Compound	Space group	Case	Functional	Remark	Net magnetic moment [μB/atom]	measured
AlAuPr	Pnma	-	HSE06	-	0.8	-
PPdSm	P6_3/mmc	-	PBEsol	-	1.8	-
Co7Fe	P-6m2	(11-20) face, 3.7 Å thin film	LDA	-	2.0	-
AgFeO2	C2/c	(001) surface, 9.9 Å film	HSE06	doubtful: the run may have ended in a false, metastable or unconverged electronic or spin state	0.5	-
CoPd	Pmma	-	LDA	-	1.1	CoPd (phase not stated): saturation moment per atom 1.16 μB
CrCu8	I4/mmm	(0 0 1) face, 7.3 Å thin film	PBEsol	-	0.4	-
F6Mn2Sr	C2/m	-	HSE06	not the ground state	1.1	-
Fe2Co3Ga	P-3m1	-	r2SCAN	-	1.7	-